1. amorphous-phase Ga2O3, Ga atom (bonded to 5 O at 1.88 to 2.09 Å), melt-quench model no. 3, without defects: HSE06 on r2SCAN geometries (remark: such values missed their lab check; a learned potential made the glass; the sign means little, as η is near 1) quadrupole interaction constant C_Q of the ⁷¹Ga nucleus -16.5 MHz
2. underdense amorphous InGaZnO4 of density 5.53 g/cm³, Ga atom (bonded to 4 O; 3.93 Å from the defect) at an O vacancy holding one H (charge -1; as H on metal; the missing O was bonded to 2 In and 1 Zn; nearest metals Zn at 1.7 Å, In at 1.7 Å, In at 2.3 Å, Zn at 3.2 Å and In at 3.3 Å): LAK on r2SCAN geometries (remark: such values missed their lab check; a learned potential made the glass; metals trap two of the electrons, and in HSE06 such forms are almost never as stable as charge +1) quadrupole interaction constant C_Q of the ⁷¹Ga nucleus 15.2 MHz
3. amorphous In-Ga mixed oxide with a molar In-to-Ga ratio of 1:2, Ga atom (bonded to 5 O; to 6 O without the defect; 2.24 Å from the defect) at an O vacancy holding one H (charge +1; as H on metal; the missing O was bonded to 4 Ga; nearest metals Ga at 1.8 Å, Ga at 2.0 Å, Ga at 2.2 Å, Ga at 2.2 Å and Ga at 3.3 Å): r2SCAN (remark: such values missed their lab check; a learned potential made the glass) quadrupole interaction constant C_Q of the ⁷¹Ga nucleus 20.6 MHz, asymmetry parameter η of the electric field gradient tensor 0.76
4. amorphous In-Ga-Zn oxide (In:Ga:Zn = 2:1:1), Ga atom (bonded to 5 O; to 4 O without the defect; 2.64 Å from the defect) at interstitial H (charge -1; as a hydroxyl; nearest metals Ga at 2.5 Å, Ga at 2.6 Å, In at 2.8 Å, Ga at 3.1 Å and Ga at 3.1 Å): LAK on r2SCAN geometries (remark: such values missed their lab check; a learned potential made the glass; it may ionize in a larger cell; metals trap two of the electrons, and in HSE06 such forms are almost never as stable as charge +1; includes a lasting rearrangement of the glass) quadrupole interaction constant C_Q of the ⁷¹Ga nucleus -25.3 MHz
5. amorphous In-Ga-Zn oxide (In:Ga:Zn = 1:3:2), Ga atom (bonded to 4 O; 3.67 Å from the defect) at an O vacancy (charge 0; the missing O was bonded to 3 Ga; nearest metals Ga at 1.4 Å, Ga at 1.6 Å, Ga at 3.3 Å, Zn at 3.3 Å and Zn at 3.3 Å): HSE06 on r2SCAN geometries (remark: such values missed their lab check; a learned potential made the glass; the sign means little, as η is near 1) quadrupole interaction constant C_Q of the ⁷¹Ga nucleus 8.0 MHz
6. amorphous In-Ga-Zn oxide (In:Ga:Zn = 1:2:1), Ga atom (bonded to 5 O at 1.88 to 2.04 Å), defect-free, quenched sample 2: r2SCAN with semicore states (remark: such values missed their lab check; a learned potential made the glass) quadrupole interaction constant C_Q of the ⁷¹Ga nucleus 8.7 MHz
7. amorphous Ga-Zn mixed oxide with a molar Ga-to-Zn ratio of 1:2, Ga atom (bonded to 4 O; 3.69 Å from the defect) at interstitial H (charge +1; as a hydroxyl; nearest metals Ga at 2.4 Å, Zn at 2.5 Å, Zn at 2.6 Å, Ga at 2.8 Å and Zn at 3.1 Å): LAK on r2SCAN geometries (remark: such values missed their lab check; a learned potential made the glass) quadrupole interaction constant C_Q of the ⁷¹Ga nucleus 17.8 MHz
8. In-Ga-Zn oxide (amorphous, 4:2:3 metal atomic ratio), Ga atom (bonded to 4 O at 1.85 to 1.87 Å), melt-quench model no. 4, without defects: HSE06 on r2SCAN geometries (remark: such values missed their lab check; a learned potential made the glass) quadrupole interaction constant C_Q of the ⁷¹Ga nucleus 41.0 MHz
9. amorphous In-Ga-Zn oxide (In:Ga:Zn = 1:3:6), Ga atom (bonded to 4 O; 3.61 Å from the defect) at an O vacancy holding one H (charge -1; as H on metal; the missing O was bonded to 2 Ga and 2 Zn; nearest metals Ga at 1.8 Å, Ga at 2.2 Å, Zn at 2.4 Å, Zn at 2.6 Å and Zn at 2.9 Å): HSE06 on r2SCAN geometries (remark: such values missed their lab check; a learned potential made the glass; metals trap two of the electrons, and in HSE06 such forms are almost never as stable as charge +1; the sign means little, as η is near 1) quadrupole interaction constant C_Q of the ⁷¹Ga nucleus -9.7 MHz
10. amorphous In-Ga mixed oxide with a molar In-to-Ga ratio of 2:1, Ga atom (bonded to 4 O; to 5 O without the defect; 2.36 Å from the defect) at an O vacancy (charge +2; the missing O was bonded to 1 In and 2 Ga; nearest metals Ga at 2.3 Å, Ga at 2.4 Å, In at 2.4 Å, Ga at 3.1 Å and Ga at 3.1 Å): LAK on r2SCAN geometries (remark: such values missed their lab check; a learned potential made the glass; the structure isn't a minimum in HSE06; includes a lasting rearrangement of the glass) quadrupole interaction constant C_Q of the ⁷¹Ga nucleus 42.7 MHz
11. amorphous In-Ga oxide (In:Ga = 1:5), Ga atom (bonded to 4 O at 1.82 to 1.88 Å), defect-free, quenched sample 2: LAK on r2SCAN geometries (remark: such values missed their lab check; a learned potential made the glass) quadrupole interaction constant C_Q of the ⁷¹Ga nucleus -13.3 MHz
12. amorphous Ga-Zn oxide (Ga:Zn = 1:5), Ga atom (neighbours O at 1.83, 1.83 and 1.87 Å; H at 1.61 Å; nearest metal Zn at 2.89 Å; 1.61 Å from the defect) at interstitial H (charge -1; as H on metal; nearest metals Ga at 1.6 Å, Zn at 2.0 Å, Zn at 2.8 Å, Zn at 2.9 Å and Zn at 3.1 Å): LAK on r2SCAN geometries (remark: such values missed their lab check; a learned potential made the glass; usually not the lowest form at this charge; includes a lasting rearrangement of the glass) quadrupole interaction constant C_Q of the ⁷¹Ga nucleus 11.4 MHz, asymmetry parameter η of the electric field gradient tensor 0.55
13. amorphous In-Ga mixed oxide with a molar In-to-Ga ratio of 3:1, Ga atom (bonded to 5 O; 3.78 Å from the defect) at interstitial H (charge +1; as a hydroxyl; nearest metals In at 2.5 Å, In at 2.7 Å, In at 2.7 Å, In at 2.9 Å and In at 3.0 Å): HSE06 on r2SCAN geometries (remark: such values missed their lab check; a learned potential made the glass; includes a lasting rearrangement of the glass) quadrupole interaction constant C_Q of the ⁷¹Ga nucleus 8.9 MHz
14. In-Ga-Zn oxide (amorphous, 2:2:1 metal atomic ratio), Ga atom (bonded to 4 O; 2.50 Å from the defect) at interstitial H (charge -1; as H on metal; nearest metals Zn at 1.8 Å, In at 1.8 Å, Ga at 2.5 Å, Ga at 3.1 Å and In at 3.2 Å): HSE06 on r2SCAN geometries (remark: such values missed their lab check; a learned potential made the glass; usually not the lowest form at this charge) quadrupole interaction constant C_Q of the ⁷¹Ga nucleus -13.9 MHz
15. amorphous Ga-Zn mixed oxide with a molar Ga-to-Zn ratio of 5:1, Ga atom (bonded to 5 O at 1.85 to 2.05 Å), melt-quench model no. 1, without defects: r2SCAN with semicore states (remark: such values missed their lab check; a learned potential made the glass) quadrupole interaction constant C_Q of the ⁷¹Ga nucleus -10.5 MHz
16. amorphous In-Ga oxide (In:Ga = 1:1), Ga atom (bonded to 4 O; 2.44 Å from the defect) at interstitial H (charge -1; as a hydroxyl; nearest metals Ga at 2.4 Å, Ga at 2.4 Å, Ga at 2.6 Å, In at 2.9 Å and In at 3.1 Å): LAK on r2SCAN geometries (remark: such values missed their lab check; a learned potential made the glass; it may ionize in a larger cell; metals trap two of the electrons, and in HSE06 such forms are almost never as stable as charge +1; includes a lasting rearrangement of the glass) quadrupole interaction constant C_Q of the ⁷¹Ga nucleus -26.1 MHz